First-principles data

PBE+U predicts that Mn5CdO8 (space group F222) has a net magnetic moment μ of 0.4 μ_B/atom.
DFT-PBEsol gives MgGeAs2 (magnesium germanium arsenide) (space group Pna21, no. 33) an electron effective mass of 0.08 mₑ.
PBE0@PBE predicts that ordered Na2S0.5Se0.5 (space group P4/mmm, no. 123) (-1% (001) biaxial strain) has a calculated minimum direct energy gap of 3.910 eV.
DFT (LDA) gives HfTi2VN4 (space group P2/m) (on the lattice of HfTi2NbN4) a near-Fermi-level density of states (DOS, window half-width ≈ 0.2 eV) of 0.540 states/eV per atom, a spin polarization ratio near the Fermi energy of -0.18 % and a highest spin magnetic moment among all atomic sites of 0.481 Bohr magnetons.